Calculated properties

PBEsol gives Ge4SSeTe2 (P-4m2, tetragonal) a cell volume per atom of 24.6 Å³/atom. r2SCAN predicts that PdZr<sub>2</sub>Si<sub>2</sub> (Immm) (at 3 GPa) has a cell volume per atom of 16.7 Å³/atom. HSE06+D3 predicts that C<sub>2</sub>F<sub>6</sub>Zn (P2<sub>1</sub>/c) (at 2 GPa) has a cell volume per atom of 12.1 Å³/atom. PET-OMat-S (machine-learned potential) predicts that Nb<sub>6</sub>PbS<sub>16</sub> (Amm2) (at 4 GPa) has a cell volume per atom of 21.7 Å³/atom. r2SCAN gives Ga<sub>3</sub>InPAs<sub>3</sub> (Pmm2) a cell volume per atom of 23.4 Å³/atom. r2SCAN gives SnY<sub>4</sub>SbS<sub>2</sub> (P2/m) (-1.6% biaxial strain in the (010) plane) a cell volume per atom of 25.1 Å³/atom. r2SCAN gives Cs<sub>6</sub>O<sub>2</sub>ClBr (Cmmm) a cell volume per atom of 37.2 Å³/atom. PBEsol gives BiSn<sub>4</sub>Ga<sub>2</sub>As (P1) a cell volume per atom of 31.0 Å³/atom. PBEsol predicts that CuNi<sub>3</sub>Co<sub>4</sub> (P2/m) (-2% uniaxial strain along [010]) has a cell volume per atom of 10.4 Å³/atom. MACE-MPA-0+D3(BJ) (machine-learned potential) predicts that C<sub>5</sub>H<sub>3</sub>Cl<sub>2</sub>HgI<sub>2</sub>As (C2/c) has a cell volume per atom of 21.8 Å³/atom. PBEsol predicts that AlPbCu<sub>2</sub>Co<sub>2</sub>Ti<sub>2</sub> (P-4m2) has a cell volume per atom of 13.6 Å³/atom. rVV10 gives α-oxygen (O) (-4.5% biaxial strain in the (100) plane) a cell volume per atom of 16.5 Å³/atom.